Task: estimate the r2SCAN+rVV10 result for the reaction HfCp(NMe2)3 → C11H22HfN3* + H* (by C-H scission; HfCp(NMe2)3 = (cyclopentadienyl)tris(dimethylamido)hafnium) at a full inhibitor layer of aniline (bound by aniline → C6H6N* + ½ H2; 2.0 per nm²) on bare W(110) surface (cell footprint 1.48 nm²) (remark: not checked against measurements).
Answer: transition-state level, with the zero of energy at the separated reactants -0.49 eV, ΔE‡ shift of the TS level by the inhibitor (inhibited − uninhibited, best site on each) 2.72 eV and ΔE_rxn (separated reactants → adsorbed products) -1.23 eV

Q: What does RPBE//rev-vdW-DF2 give for RhCl(CO)2* → RhCl(CO)* + CO* on NH-precovered Rh(111) (4.0 NH/nm²) (1.01 nm² of surface per periodic cell) (remark: the barrier may be too high, as the path starts above the reactants' lowest state; the layer rearranges into a higher form than its reference, and a lower one may exist; the saddle is mainly another motion than the bond's breaking)?
A: The reaction barrier measured from the adsorbed reactant is 0.45 eV, the TS energy vs. gas-phase reactant is -1.26 eV and the TS energy shift, covered minus clean surface, gas-referenced is 0.40 eV.

Task: estimate the rev-vdW-DF2 result for atomic H on Si-terminated PtSi(011) (axes b < a < c).
Answer: total net Bader charge summed over the adsorbate atoms -0.61 e, adsorption-induced work function shift Δφ for a surface area of 1.58 nm² per adsorbate -0.03 eV and wavenumber of the stiffest harmonic adsorbate mode 2091 cm^-1

Task: estimate the r2SCAN+rVV10 result for atomic O adsorbed on clean Cu(110) (coverage of 0.93 × 10¹⁴ cm⁻²).
Answer: adsorption-induced deformation energy of the surface 0.30 eV, interaction energy between the deformed adsorbate and the deformed surface -4.98 eV, adsorption energy contribution from nonlocal vdW correlation -0.10 eV, adsorption ΔZPE 0.05 eV and maximum adsorbate vibrational wavenumber (harmonic approximation) 403 cm^-1

Q: What does r2SCAN+rVV10 give for m-phase ZrO2 (P21/c) containing lutetium at 3.12% and tantalum at 3.12% of all cations (0 GPa, Zr30LuTaO64 quasirandom supercell, single configuration)?
A: The ρ is 6.104 g cm⁻³ and the effective frequency of the polar phonons is 347 cm^-1.

Task: estimate the HSE06 (partly with r2SCAN force constants) + T-matrix and Boltzmann transport result for fluorine on a lattice site in silicon-I (charge state +1, off-center F, free-carrier scattering neglected, defect concentration 1×10²⁰ cm⁻³) (remark: the same calculation in r2SCAN missed its lab check on dopants that give free carriers; from a small supercell, whose images affect the defect strongly; rough, as an atom is too loosely held to be harmonic; rough, as it relaxed to another structure than r2SCAN's; that move may be an artifact of one k-point; rough, as its distortion may be an artifact of one k-point).
Answer: lattice thermal conductivity κ_L at room temperature for a boundary mean free path of 20 nm 11.3 W m⁻¹ K⁻¹, lattice thermal conductivity κ_L at room temperature for a boundary mean free path of 100 nm 18.0 W m⁻¹ K⁻¹ and lattice thermal conductivity κ_L at room temperature for a boundary mean free path of 1000 nm 22.0 W m⁻¹ K⁻¹

Task: estimate the r2SCAN on r2SCAN+rVV10 geometries result for a Ru atom (bonded to 8 C) of intact adsorbed RuCpEt(CO)2 on OH-terminated amorphous Al2O3 (7.2 OH nm⁻²) (coverage 0.90 × 10¹⁴ cm⁻²) (remark: one small patch, and a learned potential made the glass; the surface is metastable, as it has a lower form).
Answer: net Bader charge of the ruthenium atom in the ground state 0.77 e, Ru Bader charge (core-hole state, incl. hole charge) 0.42 e and core-hole-induced increase in the adsorbate's Bader electron count (overestimates CT) 0.07

Task: estimate the HSE06 result for N adatom on free-standing monolayer h-BN (remark: such values missed their lab check).
Answer: (+/0) defect level above the top of the valence band 0.29 eV, ε(+1/0) − E_vac -6.28 eV, (0/-) defect level above the top of the valence band 2.49 eV and ε(0/-1) − E_vac -4.08 eV

Task: estimate the harmonic transition-state theory on r2SCAN+rVV10//rev-vdW-DF2 result for dissociation of adsorbed Si2H6 into SiH3SiH2* and H* on Si-terminated Mo3Si(110) (remark: the same calculation in rev-vdW-DF2 missed its lab check on barriers; an adsorbate has partly split; the barrier may be too low, as DFT didn't follow the whole path).
Answer: log10 of the forward rate constant in s⁻¹ at 200 °C 10.3, log10 of the forward rate constant in s⁻¹ at 300 °C 11.0, log10 of the forward rate constant in s⁻¹ at 400 °C 11.5 and log10 of the site-normalized backward rate constant in s⁻¹ at unit coverages, 300 °C 7.2

Q: What does r2SCAN+rVV10 give for the reaction O-H* + SiMe3Cl → O-SiMe3* + HCl (first ligand exchange) on amorphous SiO2 surface with an OH density of 4.1 nm⁻² (cell cross-section 1.45 nm² parallel to the surface) (remark: one patch of a glass that a learned potential made; the reference surface relaxed to a lower form)?
A: The q_B(reacting O, TS) is -1.54 e, the q_B(reacting H, TS) is 0.67 e, the q_B(reacting Si, TS) is 2.90 e and the q_B(reacting Cl, TS) is -0.73 e.

Q: What does LAK on r2SCAN geometries give for a Zn atom (bonded to 4 O; 3.28 Å from the defect) at interstitial H (charge +1; as a hydroxyl; nearest metals Ga at 2.4 Å, Ga at 2.5 Å, In at 2.5 Å, In at 2.6 Å and Zn at 3.3 Å) in amorphous InGaZnO4 (remark: such values missed their lab check; a learned potential made the glass)?
A: The C_Q(⁶⁷Zn) is -20.5 MHz.

Q: What does HSE06 ΔSCF on r2SCAN geometries give for an O atom (neighbours In at 2.12 Å (which has 6 O), In at 2.14 Å (6 O), In at 2.18 Å (5 O), In at 2.28 Å (4 O); 3.66 Å from the defect) at an O vacancy (charge 0; the missing O was bonded to 3 In; nearest metals In at 1.7 Å, In at 2.0 Å, In at 2.6 Å, Zn at 3.3 Å and In at 3.6 Å) in non-crystalline In–Ga–Zn oxide with [In]:[Ga]:[Zn] = 3:1:1 (remark: not checked against measurements; a learned potential made the glass)?
A: The O 1s core-level shift (CLS) from the mean O binding energy in the pristine film is -0.42 eV.

Task: estimate the B2GP-PLYP-D3(BJ)//ωB97X-D3(BJ) result for gaseous Mo(NtBu)Br2 (name: dibromo(tert-butylimido)molybdenum) (remark: not checked against measurements; spin-contaminated).
Answer: vertical ionisation energy (VIE) 7.88 eV

Task: estimate the r2SCAN result for a suspended (0001)-oriented film, 0.72 nm in thickness, of TaN (tantalum nitride) (P-6m2, No. 187) (5 atomic layers, Ta-terminated on both sides, ordered Cl adlayer of 6.7 atoms/nm² on the top surface) (remark: this method missed its lab check on elements' work functions).
Answer: (Φ_top + Φ_bottom)/2 4.69 eV

Q: What does scalar-relativistic PBE0 give for an isolated pair of neutral Sr and Sb atoms (lowest electronic state found, classical scattering by the repulsive part of the potential, by centre-of-mass energy) (remark: not checked against measurements)?
A: The momentum-transfer cross section at 100 eV is 5.55 Å², the momentum-transfer cross section at 300 eV is 3.39 Å², the momentum-transfer cross section at 1000 eV is 1.85 Å² and the momentum-transfer cross section at 3000 eV is 0.977 Å².

Q: What does RPBE give for epsilon-NiIn (P6/mmm) (remark: not checked against measurements)?
A: The ballistic-limit conductance per cross-sectional area, current crossing the (0001) plane is 0.883 ×10¹⁵ S/m², the ballistic-limit conductance per cross-sectional area, current crossing the (10-10) plane is 0.322 ×10¹⁵ S/m², the ballistic-limit conductance per cross-sectional area, current crossing the (11-20) plane is 0.325 ×10¹⁵ S/m², the ballistic-limit conductance per cross-sectional area, current crossing the (10-11) plane is 0.685 ×10¹⁵ S/m² and the direction-averaged specific Sharvin conductance is 0.547 ×10¹⁵ S/m².